{"compound": "(100) orthorhombic FeTeS surface", "space_group": "Pmn2_1, #31", "system": "7.2 Å film", "method": "SevenNet-l3i5 (machine-learned potential)", "surface energy [J m-2]": 0.71}
{"compound": "SnSiO4", "space_group": "I-4", "system": "(100) surface, 8.0 Å film", "method": "PET-MAD-S 1.6 (machine-learned potential)", "surface energy [J m-2]": 0.43}
{"compound": "(010) monoclinic NbVO5 surface", "space_group": "Cm, #8", "system": "5.5 Å film", "method": "r2SCAN+rVV10", "surface energy [J m-2]": 0.72}
{"compound": "Cd2Hg3Se2Te3", "space_group": "Cm", "system": "(010) surface, 6.9 Å film", "method": "DFT (PBE)", "surface energy [J m-2]": 0.17}
{"compound": "FeSi-type RuSi", "space_group": "P213", "system": "(001) surface, 16.6 Å film", "method": "DFT (PBE)", "surface energy [J m-2]": 2.10}
{"compound": "(001) orthorhombic BaGeO3 surface", "system": "6.4 Å film", "method": "r2SCAN meta-GGA", "surface energy [J m-2]": 0.42}
{"compound": "AuCd3", "space_group": "Pm-3m", "system": "(111) surface, 4.9 Å film", "method": "SevenNet-0 (machine-learned potential)", "surface energy [J m-2]": 0.39}
{"compound": "(010) monoclinic Ta2WMo2 surface", "space_group": "Cm, #8", "system": "4.5 Å film", "method": "DFT (PBE)", "surface energy [J m-2]": 2.79}
{"compound": "(110) tetragonal CuAlTe2 surface", "space_group": "I-42d, #122", "system": "4.2 Å film", "method": "PET-OMat-S (machine-learned potential)", "surface energy [J m-2]": 0.28}
{"compound": "FeCoPt2", "space_group": "Pmmm", "system": "(110) surface, 8.7 Å film", "method": "EAM (force field)", "surface energy [J m-2]": 2.46}
{"compound": "HfSnO4", "space_group": "Cmmm", "system": "(010) surface, 6.9 Å film", "method": "MACE-MPA-0 (machine-learned potential)", "surface energy [J m-2]": 0.92}
{"compound": "(100) orthorhombic RbAuS surface", "space_group": "Cmcm, #63", "system": "9.9 Å film", "method": "PW91", "remark": "doubtful: it includes the strain energy of another functional's geometry", "surface energy [J m-2]": 0.15}
{"compound": "(110) cubic GaP surface", "system": "9.7 Å film", "method": "PET-OMat-S (machine-learned potential)", "surface energy [J m-2]": 0.75, "experimental value": "surface energy = 1.9 J/m² (zinc-blende, (110) face)"}
{"compound": "(100) orthorhombic Li2Mg surface", "space_group": "Cmcm, #63", "system": "7.3 Å film", "method": "DFT (PBE)", "surface energy [J m-2]": 0.60}
{"compound": "(10-10) rhombohedral CoAl surface", "space_group": "R-3m, #166", "system": "4.6 Å film", "method": "DFT (PBE)", "remark": "doubtful: it includes the strain energy of another functional's geometry", "surface energy [J m-2]": 1.73}
{"compound": "(10-10) wurtzite GaN surface", "system": "8.3 Å film", "method": "DFT (PBEsol)", "surface energy [J m-2]": 1.75}
{"compound": "(10-10) WZ InAs surface", "system": "7.6 Å film", "method": "RPBE", "remark": "doubtful: it includes the strain energy of another functional's geometry", "surface energy [J m-2]": 0.33, "experimental value": "InAs (F-43m): surface energy = 0.43 J/m² (single crystal, (110) face, indentation)"}
{"compound": "(100) orthorhombic FeCoB2 surface", "space_group": "Pmn2_1, #31", "system": "6.0 Å film", "method": "DFT (PBEsol)", "surface energy [J m-2]": 3.44}
{"compound": "WGeSi", "space_group": "I4mm", "system": "(100) surface, 8.2 Å film", "method": "PET-OMAD-S (machine-learned potential)", "surface energy [J m-2]": 2.43}
{"compound": "(010) M'-type YTaO4 surface", "system": "16.6 Å film", "method": "DFT-LDA", "remark": "doubtful: it includes the strain energy of another functional's geometry", "surface energy [J m-2]": 1.05}
{"compound": "(010) orthorhombic In5NP3As surface", "space_group": "Imm2, #44", "system": "4.1 Å film", "method": "PET-OMat-S (machine-learned potential)", "surface energy [J m-2]": 0.44}
{"compound": "(010) monoclinic GeSi2N4 surface", "space_group": "P2_1/m, #11", "system": "4.4 Å film", "method": "r2SCAN meta-GGA", "remark": "doubtful: it includes the strain energy of another functional's geometry", "surface energy [J m-2]": 2.87}
{"compound": "(100) MnP-type PdSi surface", "space_group": "Pnma, #62", "system": "5.6 Å film", "method": "PW91", "remark": "doubtful: it includes the strain energy of another functional's geometry", "surface energy [J m-2]": 1.43}
{"compound": "LiBiO3", "space_group": "R-3c", "system": "(11-20) surface, 5.4 Å film", "method": "SevenNet-0 (machine-learned potential)", "surface energy [J m-2]": 0.86}
{"compound": "(100) tetragonal BaCdSbF surface", "space_group": "P4/nmm, #129", "system": "9.3 Å film", "method": "PET-OMat-S+D3(BJ) (machine-learned potential)", "surface energy [J m-2]": 0.69}
{"compound": "(100) orthorhombic Ag3Cl2Br surface", "space_group": "Immm, #71", "system": "4.0 Å film", "method": "PET-MAD-S 1.6+D3(BJ) (machine-learned potential)", "surface energy [J m-2]": 0.33}
{"compound": "(10-10) hexagonal ZrNiAl surface", "space_group": "P-62m, #189", "system": "6.0 Å film", "method": "DFT-LDA", "remark": "doubtful: it includes the strain energy of another functional's geometry", "surface energy [J m-2]": 2.56}
{"compound": "CoCu3Sn4", "space_group": "P-3m1", "system": "(10-10) surface, 3.5 Å film", "method": "DFT (PBE)", "remark": "doubtful: it includes the strain energy of another functional's geometry", "surface energy [J m-2]": 0.96}
{"compound": "(11-20) rhombohedral Hg5Se2Te3 surface", "space_group": "R3m, #160", "system": "6.9 Å film", "method": "r2SCAN+D3(BJ)", "remark": "doubtful: it includes the strain energy of another functional's geometry", "surface energy [J m-2]": 0.27}
{"compound": "(100) orthorhombic In2NP surface", "space_group": "Pmn2_1, #31", "system": "7.6 Å film", "method": "PET-OMat-S+D3(BJ) (machine-learned potential)", "surface energy [J m-2]": 0.94}
{"compound": "(001) cubic IrSi surface", "space_group": "P2_13, #198", "system": "4.7 Å film", "method": "r2SCAN meta-GGA", "surface energy [J m-2]": 1.37}
{"compound": "(100) orthorhombic AgCu2Sn surface", "space_group": "Pmn2_1, #31", "system": "6.7 Å film", "method": "DFT (PBE)", "remark": "doubtful: it includes the strain energy of another functional's geometry", "surface energy [J m-2]": 0.60}